Simulation summary

crystal; space group; case; theory; result; experiment
Zr4GeBi7; Pm; -; GGA-PBEsol; electronic DOS in a window of about ±0.4 eV centered on the Fermi energy 0.385 states/eV per atom; -
Li3In; Fm-3m; -; PET-MAD-S 1.6 (machine-learned potential); K_0 24 GPa; -
Cd2 Mg1 S5 Zn2; C2/m; -; GGA-PBE; "crystal density 4.808 g/cm^3; ⟨d_NN⟩ 2.563 Å; lattice constant a 11.81 Å; unit-cell parameter b 5.330 Å; lattice parameter c 8.336 Å; lattice angle β of the conventional cell 134.7 °"; -
In1 N2 Sc1; C2/m; +1.5% biaxial strain in the (001) plane; GGA-PBEsol; "energy relative to the unstrained structure 5.341 meV atom⁻¹; avg. in-plane stress (+ = tension) 4.798 GPa"; -
Ge2 Hf1 O8 Zr1; Amm2; on the lattice of HfZrTi2O8; r²SCAN; calculated E_g (direct) 1.336 eV; -
frankdicksonite (BaF₂); -; -; PBE+D3; ε_s 8.1; static permittivity = 7.32 (fluorite, 298 K)
lonsdaleite (C); P63/mmc; -; HSE06; calculated bandgap 4.64 eV; C (diamond, Fd-3m): band gap = 5.47 eV (300 K)
In1 Nb1 O4; P-4m2; -; GGA-PBE; calculated E_g (direct) 2.140 eV; -
Mn1 Ni1; P4/mmm; on the lattice of NiPt; GGA-PBEsol; "electronic DOS in a window of about ±0.2 eV centered on the Fermi energy 0.722 states/eV per atom; ⟨v_F⟩ 3.974 10⁵ m/s; spin polarization near E_F -21.08 %; maximum local spin moment 3.500 Bohr magnetons; polarization-averaged intraband plasma energy 5.637 eV; Drude plasma frequency for light polarized in the basal plane 5.234 eV"; -
Al1 Co1 Mn1 Mo1; P-43m; -; GGA-PBE; net spin moment 0.23 μB per atom; -
Mg4 O7 Zn3; R-3m; R-3m order with 29% unlike pairs; GGA-PBEsol; volume 9.5 Å³/atom; -
Cr3 Fe1 O6; R3; -; PBEsol+U; maximum local spin moment 3.831 Bohr magnetons; -
Mo1 Ti1; Cmmm; -2.4% uniaxial strain along [010]; GGA-PBE; "lattice constant a 3.201 Å; unit-cell parameter b 4.554 Å; lattice parameter c 4.349 Å; crystal density 7.532 g/cm^3; ⟨d_NN⟩ 2.700 Å; smallest first-neighbour distance of molybdenum 2.700 Å"; -
Hf3 O8 Zr1; Pmm2; +0.8% biaxial strain in the (100) plane; GGA-PBEsol; "d_max from O to its first coordination shell 2.078 Å; strain perpendicular to the (100) plane -0.621 %"; -
rhombohedral BaTiO₃; -; +2% biaxial strain in the (0001) plane, other dimensions held; GW (G0W0 from LDA); calculated bandgap 4.26 eV; unstrained BaTiO3 (tetragonal, P4mm): band gap = 3.3 eV
Co3 Fe1 Ni3 Pd1; P-4m2; -; LDA; net spin moment 1.20 μB per atom; -